Simulation summary

4H-SiC (P63mc) with Ge on 1.56% of the C sites (7.6×10²⁰ cm⁻³), periodic array of neutral dopants, site beside 4 Si (quasi-cubic), at the undoped r2SCAN lattice, site symmetry 3m, no spin-orbit coupling by TASK on r²SCAN geometries (remark: not checked against measurements; another form is close in energy, and other methods may prefer it) -> zone-folding-corrected conduction-band group velocity relative to the undoped band's, at the Fermi level that one electron per dopant would give 0.98, conduction-band unfolding weight at the nominal Fermi energy for one electron per impurity 92 %, Ge character of the CB (at E_F for 1 e⁻ per dopant) 1.8 %, fraction of the conduction band on the replaced host atom prior to doping, at the filling level for one electron per dopant 0.8 %
heavily scandium-doped β-Ga2O3 (C2/m) with dopants occupying 8.33% of the gallium sites (3.2×10²¹ atoms/cm³), neutral dopant in a periodic supercell, site coordinated by 6 O, undoped r2SCAN lattice parameters, without SOC by LAK on r²SCAN geometries (remark: not checked against measurements) -> zone-folding-corrected conduction-band group velocity relative to the undoped band's, at the Fermi level that one electron per dopant would give 0.95, conduction-band unfolding weight at the nominal Fermi energy for one electron per impurity 90 %, Sc character of the CB (at E_F for 1 e⁻ per dopant) 4.7 %, fraction of the conduction band on the replaced host atom prior to doping, at the filling level for one electron per dopant 4.0 %
SiGe (F-43m) with Ga on 6.25% of the Si sites (1.5×10²¹ cm⁻³), ordered alloy, periodic array of neutral dopants, at the undoped r2SCAN lattice, no spin-orbit coupling by r2SCAN (remark: not checked against measurements) -> relative band velocity at E_F (doped/undoped, with the dopant-array band-folding correction) 1.01, band-unfolding weight on the Fermi surface 82 %, Ga character of the band at the Fermi surface 7.5 %, Fermi-surface band character from the original atom on the dopant site, before substitution 2.5 %
P-site-doped InP (F-43m) with 3.1×10²⁰ S atoms per cm³ (1.56% of that sublattice), non-SOC calculation, ordered array of charge-neutral dopants, undoped r2SCAN+rVV10 cell parameters by LAK on r²SCAN geometries (remark: not checked against measurements) -> relative band velocity at E_F (doped/undoped, with the dopant-array band-folding correction) 1.01, band-unfolding weight on the Fermi surface 97 %, S character of the band at the Fermi surface 3.0 %, Fermi-surface band character from the original atom on the dopant site, before substitution 0.6 %
crystalline germanium (Fd-3m) with 3.4×10²⁰ cm⁻³ of nitrogen impurities occupying 0.781% of the lattice sites, periodic dopants in the neutral charge state, undoped r2SCAN lattice vectors, spin-orbit effects omitted, bottom of the conduction band taken at L by TASK on r²SCAN geometries (remark: not checked against measurements) -> zone-folding-corrected conduction-band group velocity relative to the undoped band's, at the Fermi level that one electron per dopant would give 0.67, conduction-band unfolding weight at the nominal Fermi energy for one electron per impurity 81 %, N character of the CB (at E_F for 1 e⁻ per dopant) 3.3 %, fraction of the conduction band on the replaced host atom prior to doping, at the filling level for one electron per dopant 0.8 %
heavily tantalum-doped β-Ga2O3 (C2/m) with dopants occupying 4.17% of the gallium sites (1.6×10²¹ atoms/cm³), neutral dopant in a periodic supercell, site coordinated by 6 O, undoped r2SCAN lattice parameters, without SOC by LAK on r²SCAN geometries (remark: not checked against measurements) -> relative band velocity at E_F (doped/undoped, with the dopant-array band-folding correction) 0.96, band-unfolding weight on the Fermi surface 95 %, Ta character of the band at the Fermi surface 2.4 %, Fermi-surface band character from the original atom on the dopant site, before substitution 2.1 %
4H-SiC (space group P6₃mc) in which Sb replaces 2.78% of the Si atoms (1.3×10²¹ cm⁻³), periodically repeated neutral dopants, k site coordinated by 4 C, r2SCAN lattice constants of the pristine host, site symmetry 3m, no SOC by r2SCAN (remark: not checked against measurements; another form is close in energy, and other methods may prefer it) -> relative band velocity at E_F (doped/undoped, with the dopant-array band-folding correction) 0.99, band-unfolding weight on the Fermi surface 97 %, Sb character of the band at the Fermi surface 7.7 %, Fermi-surface band character from the original atom on the dopant site, before substitution 1.9 %
In-site-doped InAs (F-43m) with 6.6×10²⁰ Si atoms per cm³ (3.7% of that sublattice), non-SOC calculation, ordered array of charge-neutral dopants, undoped r2SCAN+rVV10 cell parameters by r2SCAN (remark: not checked against measurements; the band is ill-defined at some k-points) -> relative band velocity at E_F (doped/undoped, with the dopant-array band-folding correction) 0.92, band-unfolding weight on the Fermi surface 81 %, Si character of the band at the Fermi surface 3.2 %, Fermi-surface band character from the original atom on the dopant site, before substitution 2.5 %
4H-SiC (space group P6₃mc) in which P replaces 2.78% of the C atoms (1.3×10²¹ cm⁻³), periodic neutral impurity centers of 3m symmetry, hexagonal site with a first shell of 4 Si, pristine r2SCAN lattice vectors, non-SOC calculation by LAK on r²SCAN geometries (remark: not checked against measurements; another form is close in energy, and other methods may prefer it) -> relative band velocity at E_F (doped/undoped, with the dopant-array band-folding correction) 0.98, band-unfolding weight on the Fermi surface 88 %, P character of the band at the Fermi surface 3.6 %, Fermi-surface band character from the original atom on the dopant site, before substitution 0.7 %
β-Ga2O3 (C2/m) with Al on 4.17% of the Ga sites (1.6×10²¹ cm⁻³), periodic array of neutral dopants, site beside 6 O, at the undoped r2SCAN lattice, site symmetry m, no spin-orbit coupling by TASK on r²SCAN geometries (remark: not checked against measurements; another form is close in energy, and other methods may prefer it) -> zone-folding-corrected conduction-band group velocity relative to the undoped band's, at the Fermi level that one electron per dopant would give 0.99, conduction-band unfolding weight at the nominal Fermi energy for one electron per impurity 99 %, Al character of the CB (at E_F for 1 e⁻ per dopant) 0.5 %, fraction of the conduction band on the replaced host atom prior to doping, at the filling level for one electron per dopant 2.1 %
bulk SiGe (F-43m) in which C substitutes for 6.25% of the Si (N_C = 1.5×10²¹ cm⁻³), ordered alloy, neutral dopants in a periodic supercell, undoped r2SCAN lattice parameters, without SOC by TASK on r²SCAN geometries (remark: not checked against measurements) -> zone-folding-corrected conduction-band group velocity relative to the undoped band's, at the Fermi level that one electron per dopant would give 0.91, conduction-band unfolding weight at the nominal Fermi energy for one electron per impurity 78 %, C character of the CB (at E_F for 1 e⁻ per dopant) 5.9 %, fraction of the conduction band on the replaced host atom prior to doping, at the filling level for one electron per dopant 3.0 %
GaN (P63mc) with Ge on 1.39% of the N sites (6.1×10²⁰ cm⁻³), periodic array of neutral dopants, at the undoped r2SCAN lattice, no spin-orbit coupling by TASK on r²SCAN geometries (remark: not checked against measurements) -> band velocity relative to the undoped band's (corrected for the array's band folding, valence band, at the level that one hole per dopant would reach) 0.97, percentage of spectral weight left in the unfolded valence band at the level reached if each dopant contributed one hole 69 %, share of the band on Ge (valence band, at the level that one hole per dopant would reach) 0.2 %, share of the band on the replaced atom before doping (valence band, at the level that one hole per dopant would reach) 1.1 %
β-Ga2O3 (C2/m) with Si on 2.5% of the Ga sites (9.5×10²⁰ cm⁻³), periodic array of neutral dopants, site beside 4 O, at the undoped r2SCAN lattice, no spin-orbit coupling by LAK on r²SCAN geometries (remark: not checked against measurements) -> relative band velocity at E_F (doped/undoped, with the dopant-array band-folding correction) 0.99, band-unfolding weight on the Fermi surface 99 %, Si character of the band at the Fermi surface 0.5 %, Fermi-surface band character from the original atom on the dopant site, before substitution 1.2 %
SnO2 (P42/mnm) with W on 6.25% of the Sn sites (1.7×10²¹ cm⁻³), periodic array of neutral dopants, at the undoped r2SCAN lattice, no spin-orbit coupling by r2SCAN (remark: not checked against measurements; the mass is rough, as the band is strongly mixed; dopant states pin the Fermi level, so the carrier count is an estimate) -> band velocity relative to the undoped band's (corrected for the array's band folding, conduction band, at the level that 0.5 electrons per dopant would reach) 0.92
R3m InGaZnO4 with 25% of the In atoms replaced by Zr (3.1×10²¹ cm⁻³), Ga and Zn on separate crystal planes, periodically arranged neutral dopants, cell fixed to the undoped r2SCAN one, spin-orbit interaction omitted by HSE06 on r²SCAN geometries (remark: not checked against measurements) -> relative band velocity at E_F (doped/undoped, with the dopant-array band-folding correction) 0.95, band-unfolding weight on the Fermi surface 87 %, Zr character of the band at the Fermi surface 5.5 %, Fermi-surface band character from the original atom on the dopant site, before substitution 5.7 %
Si (Fd-3m) with Bi on 3.12% of the Si sites (1.5×10²¹ cm⁻³), periodic array of neutral dopants, at the undoped r2SCAN lattice, no spin-orbit coupling by r2SCAN (remark: not checked against measurements) -> relative band velocity at E_F (doped/undoped, with the dopant-array band-folding correction) 1.01, band-unfolding weight on the Fermi surface 90 %, Bi character of the band at the Fermi surface 8.4 %, Fermi-surface band character from the original atom on the dopant site, before substitution 3.1 %